Ca2Pd3AgSb4 [P-4m2], neutral calcium-on-palladium antisite defect (CaPd) (5-fold site), 30 atoms per supercell, pure elements as reference by r2SCAN+SOC (remark: doubtful: it includes the strain energy of another functional's geometry) -> energy of formation 1.16 eV
MgPd2Ga [Fm-3m], neutral palladium-on-magnesium antisite defect (PdMg), 32-atom supercell by HSE06 -> DOS within ~0.4 eV of EF 0.305 states/eV per atom
La3Ru [Pnma] by HSE12 -> DOS within ~0.4 eV of EF 0.735 states/eV per atom
Ir2RhGa4 [I4/mmm], substitutional silver impurity at the rhodium site (AgRh), 1/4 substitution by BEEF-vdW -> DOS within ~0.4 eV of EF 0.440 states/eV per atom
NbMn4P2 [P42/mnm], (001) surface plane, t_film = 7.2 Å by HISS -> E_vac − EF 3.97 eV
Co5Ga6 [Immm] by MACE-MPA-0 (machine-learned potential) -> atomic volume 12.7 Å³/atom
Nb4NiAs [P4/mcc], neutral As vacancy, 24-atom cell by r2SCAN+rVV10 -> DOS within ~0.4 eV of EF 0.957 states/eV per atom
CdZn2Se2Te [P3m1], neutral Cd vacancy, 24-atom cell by HSE06 -> theoretical largest eigenvalue gap in the neighborhood of the Fermi level 1.696 eV, theoretical HOMO-LUMO energy gap ΔEHL 0.000 eV